formula & symmetry & system & experiment & theory & remark & result \\
\hline
HfZr3N4 & P4/mmm & - & - & HISS & - & average DOS within approximately ±0.4 eV of the Fermi level 0.274 states/eV per atom \\
IrTi₂V₃ & R3̄m, #166 & - & - & r²SCAN & - & average DOS within approximately ±0.4 eV of the Fermi level 0.647 states/eV per atom; VRH shear modulus G 84.25 GPa; polycrystalline Young's modulus (Hill) 221.4 GPa; single-crystal elastic constant C11 283.7 GPa; single-crystal elastic constant C12 131.1 GPa; single-crystal elastic constant C13 155.6 GPa \\
AgCu₂LiSe₄Zr & P4̄2m, #111 & - & - & SCAN0 & - & calculated E_gap 3.33 eV \\
As₄BeCdGe₂ & I4̄, #82 & Al on the Cd site (AlCd), 1-in-5 replacement & - & PBEsol+D3(BJ) & doubtful: it includes the strain energy of another functional's geometry & energy of substitution -0.25 eV \\
In5GaP6 & C222 & neutral P vacancy (next to 1 Ga and 3 In), 24-atom cell, from the pure elements & - & LDA & doubtful: it includes the strain energy of another functional's geometry & formation energy 2.63 eV \\
ordered Zr₂Ga₀.₅Al₀.₅ & P4/mcc, #124 & neutral vacancy on the Al sublattice (VAl), 24 atoms per supercell, pure elements as reference & - & HSE & doubtful: it includes the strain energy of another functional's geometry & formation energy 2.38 eV \\
FeCoSi & P-62m & (10-10) surface, 15.2 Å film & - & r²SCAN & - & net magnetic moment μ 1.13 μB per atom \\
C₃Cu₂S₃ & P1̄, #2 & - & - & HSE & - & average DOS within approximately ±0.4 eV of the Fermi level 0.112 states/eV per atom \\
Ba₂MgSn₆ & P3̄m1, #164 & (101̄0)-oriented surface, film 12.0 angstroms in thickness & - & GGA-PBEsol & - & calculated E_gap 0.00 eV \\
MoSSe₇W₃ & Pm, #6 & neutral vacancy on the W sublattice (VW) (site 2 of 3), 24-atom supercell & - & r²SCAN+rVV10 & - & average displacement of first-nearest-neighbor atoms away from the defect site 0.032 Å; maximum host-atom displacement Δr_max 0.473 Å \\
AsCuMg & P3m1, #156 & - & - & PET-OMat-S (machine-learned potential) & - & B0 56 GPa \\
EuNbO4 & C2/c & Ti substituting for Eu, 1 in 4 & - & PET-OMat-S (machine-learned potential) & - & energy of substitution -0.13 eV \\
AlGe₂O₇Y & C2, #5 & neutral vacancy on the Ge sublattice (VGe), 33-atom supercell & - & r²SCANh & doubtful: a hybrid seldom loses a moment, so this one has probably kept a false state from its start & calculated largest spacing between adjacent energy levels near the Fermi level 2.086 eV; calculated energy gap between occupied and unoccupied states 1.302 eV; total magnetization of the cell 0.000 μ_B; largest local spin magnetic moment μ_spin 0.708 μ_B \\
Mg₈NiPt₂ & C2/m, #12 & - & - & MACE-MPA-0 (machine-learned potential) & - & average volume per atom 18.7 A^3/atom \\
Al₄FeGe₂Sc₂ & I4/mmm, #139 & - & - & PBEsol+DMFT & - & largest paramagnetic-state d-shell local moment at long times 0.197 μ_B; largest instantaneous d-electron local moment 1.599 μ_B; quasiparticle mass enhancement 1.105 \\
Co₈Mn₄PbSb₃ & Pm3̄m, #221 & - & - & SevenNet-0 (machine-learned potential) & - & VRH shear modulus G 20.72 GPa; polycrystalline Young's modulus (Hill) 59.90 GPa; Γ-point frequency of the computational cell's topmost phonon branch 233.4 cm^-1; enthalpy of mixing ΔH_mix from the Fm3̄m end members MnCo₂Pb and MnCo₂Sb 0.281 meV/atom; Voigt-Reuss-Hill Poisson ratio ν_VRH 0.446; longitudinal acoustic velocity (polycrystalline average) 4.706 km/s \\
CoMgRuTa & F4̄3m, #216 & Rh on the Co site (RhCo), 1-in-8 replacement & - & r²SCAN & - & a-axis length 6.121 Å; avg. dopant–NN distance (8 neighbors) 2.676 Å; volume change per atom 0.777 % \\
Y2HfN3 & P-3m1 & (11-20) surface, 10.0 Å film & - & r²SCAN+SOC & - & average DOS within approximately ±0.2 eV of the Fermi level 0.374 states/eV per atom \\
Mg₂ScSn₃ & Cmmm, #65 & (010)-oriented surface, film 21.4 angstroms in thickness & - & LDA & - & calculated E_gap 0.00 eV \\
Mn₂NiO₈ & P3̄, #147 & two-dimensional structure, 3-layer stack & - & rVV10 & - & valence band maximum below the vacuum level 7.80 eV \\
CdGa₂HfO₆ & P3̄m1, #164 & (112̄0)-oriented surface, film 3.4 angstroms in thickness & - & GGA-PBEsol & - & γ_surf 0.59 J/m² \\
RbLi2InCl6 & R-3 & (11-20) surface, 6.4 Å film & - & HSEsol+SOC & - & calculated minimum direct band gap 4.699 eV \\
Pd5AgZn4 & P4/mmm & - & - & GGA-PBEsol & without LO-TO splitting & highest phonon wavenumber at q = 0 (without LO–TO splitting) 221 cm^-1 \\
Ir₃V & Pm3̄m, #221 & Ag on the vanadium site (Ag_V), 1-in-8 replacement & - & PET-OMAD-S (machine-learned potential) & - & energy of substitution 3.00 eV \\
Fe₃Li₄NbO₁₂ & P2, #3 & Co on the Fe site (CoFe) (site 2 of 3), 1-in-6 replacement & - & GGA-PBEsol & not the ground state & total magnetization of the cell 17 μ_B; largest local spin magnetic moment μ_spin 2.129 μ_B \\
Co₃Ti₂Y & P4/mmm, #123 & - & - & GGA-PBEsol & - & E_f -0.32 eV per atom \\
Cl₆K₂Mn & Fm3̄m, #225 & - & - & PET-OMat-S (machine-learned potential) & - & E_f -1.61 eV per atom \\
CdF₆MgRb₂ & Fm3̄m, #225 & (110)-oriented surface, film 11.9 angstroms in thickness & - & HSE12s & - & calculated minimum direct band gap 5.474 eV \\
Mg₃O₈V₂ & Cmce, #64 & Ru on the vanadium site (Ru_V), 1-in-4 replacement & undoped Mg3O8V2 (Cmce): optical gap = 3.85 eV (fundamental absorption boundary, optical absorption) & GGA-PBEsol & doubtful & calculated largest spacing between adjacent energy levels near the Fermi level 1.785 eV \\
BiInSn & I4mm, #107 & - & - & SOGGA & - & average DOS within approximately ±0.2 eV of the Fermi level 0.529 states/eV per atom; average electron speed at the Fermi level 10.34 10⁵ m/s \\
Li₆S₂Se & I4/mmm, #139 & (101)-oriented surface, film 11.9 angstroms in thickness & - & GGA-PBEsol & - & valence band maximum below the vacuum level 5.04 eV \\
Ca₂LiNSe & P4/mmm, #123 & C on the N site (CN), 1-in-8 replacement & - & PBEsol+D3(BJ) & doubtful: it includes the strain energy of another functional's geometry & energy of substitution 4.76 eV \\